Calculations on a B atom (bonded to 3 Br, and to O of the surface) of intact adsorbed BBr3 on silanol-terminated SiO2 (α-cristobalite, (101) face) with 4.9 single ≡Si–OH sites per nm² (coverage 0.61 per nm²) with PBEsol ΔSCF on r2SCAN+rVV10 geometries (remark: its lab check passed, but had no case like this) yield a core-level B 1s binding energy (from the vacuum level of the adsorbate-free surface, calibrated to one measured line) of 198.49 eV.